Calculated properties

β-Si3N4(10-10) with surface densities of 4.5 nm⁻² for NH2 and 4.5 nm⁻² for NH, recoil ejection of Si(NH2) from the surface, surface-normal impulse toward the vacuum on all of Si(NH2), linked to the slab by 3 Si–N bonds, its Si located 2.23 Å below the uppermost atom, 1.32 nm² cell at 0 K / r2SCAN molecular dynamics (remark: not checked against measurements) / outward kinetic energy left to the Si(NH2) once it has escaped (estimated after a recoil of 18.95 eV) 1.87 eV